Simulation summary

FeCoNi in Imm2, (100) facet, 6.2 Å thin film by RPBE → net moment 1.76 μB/atom
Fe3Ni2 in Immm, (001) facet, 6.7 Å thin film by vdW-DF-cx → net moment 1.89 μB/atom
RbFeS2 in C2/c, (001) surface, 4.8 Å film by DFT (r2SCAN) → net moment 0.75 μB/atom
triiron aluminide, (110) film, ~8 Å thick, outermost Fe replaced by Ru by DFT (PBEsol) → net moment 0.92 μB/atom
Co3Pd2 in I4/mmm, (110) facet, 3.7 Å thin film by DFT (PBEsol) → net moment 1.29 μB/atom
Co3Ni2 in C2/m, (001) facet, 11.6 Å thin film by DFT (r2SCAN) → net moment 1.39 μB/atom
HfTiNbVO8 in Cm by hybrid DFT (HSE06) → net moment 0.17 μB/atom
L10 NiFe in P4/mmm, (110) surface, 3.5 Å film by DFT (r2SCAN) → net moment 1.97 μB/atom
Cr2IBr5, sheet by DFT (PBEsol) → net moment 0.75 μB/atom
Fe2CoNi in Cmcm, (001) surface, 8.1 Å film by DFT (PBEsol) → net moment 1.98 μB/atom
FeCoB in Ima2, (010) facet, 10.0 Å thin film by DFT (PBEsol) → net moment 1.01 μB/atom
iron diantimonide, (001) film, ~8 Å thick, outermost Fe replaced by Co by DFT (PBE) → net moment 0.35 μB/atom